Calculated properties

| compound | system | method | remark | molecular adsorption energy (negative if bound) [eV] |
|---|---|---|---|---|
| amorphous SiO2 surface bearing 4.1 OH groups per nm² | bis(1-dimethylamino-2-propoxo)nickel adsorbed on a full inhibitor layer of (dimethylamino)trimethylsilane (bound by SiMe3(NMe2) + H* → SiC3H9* + C2H7N; 2.8 per nm²), less one molecule per cell,, simulation cell cross-section 1.45 nm² | optB88-vdW//r2SCAN+rVV10 | not checked against measurements; one patch of a glass that a learned potential made; the slab has a lower form | -1.22 |
| bare TiN(100) | tricarbonyl(trimethylenemethane)ruthenium adsorbed on a full inhibitor layer of benzaldehyde (bound by benzaldehyde → benzaldehyde*; 2.2 per nm²), 1.78 nm² cell | r2SCAN+rVV10 | not checked against measurements | -0.53 |
| amorphous Si3N4 with surface densities of 4.3 NH2 and 4.3 NH per nm² | MoO2Cl2 adsorbed on a full inhibitor layer of octylphosphonic acid (bound by OctPO3H2 + NH2* → PC8H18O3* + NH3; 4.3 per nm²), less one molecule per cell,, simulation cell cross-section 1.16 nm² | r2SCAN+rVV10 | not checked against measurements; one patch of a glass that a learned potential made; the reference layer relaxed to a lower form; the slab has a lower form | -0.55 |
| amorphous HfO2 surface bearing 6.7 OH groups per nm² | trimethylgallium adsorbed on a full inhibitor layer of aniline (bound by aniline + OH* → C6H6N* + H2O; 4.2 per nm²), simulation cell cross-section 1.19 nm² | ωB97M-V//r2SCAN+rVV10 | not checked against measurements; one patch of a glass that a learned potential made | -0.63 |